| compound | space group | theory | result |
|---|---|---|---|
| Mg8Sn8Sb15S | C2 | HSEsol | density 4.70 g/cm³; energy above competing phases 87 meV/atom |
| MoSi35C36 | P3m1 | r2SCAN | magnetic moment 0.00 μB/atom |